- gaseous Ge(OEt)4, name: tetraethoxygermane: ωB97M-V//ωB97X-D3(BJ) (remark: the ion is at best metastable) oxygen 2p content of the orbital containing the added electron in the relaxed negative ion 34 %, germanium 4p content of the orbital containing the added electron in the relaxed negative ion 26 %, germanium 4s content of the orbital containing the added electron in the relaxed negative ion 26 %, carbon 2p content of the orbital containing the added electron in the relaxed negative ion 5 %, RMS radius of the excess-electron orbital in the relaxed anion 1.9 Å
- gaseous SnO(OH), name: hydroxooxotin: ωB97M-V//ωB97X-D3(BJ) oxygen 2p content of the orbital containing the added electron in the relaxed negative ion 82 %, tin 5s content of the orbital containing the added electron in the relaxed negative ion 7 %, tin 5p content of the orbital containing the added electron in the relaxed negative ion 6 %, RMS radius of the excess-electron orbital in the relaxed anion 1.6 Å